First-principles data

- SrAlInS4 [Ama2, #40]: WC (remark: doubtful: it includes the strain energy of another functional's geometry) energy of mixing from SrIn2S4 and SrAl2S4 in the Cccm structure 5.775 meV/atom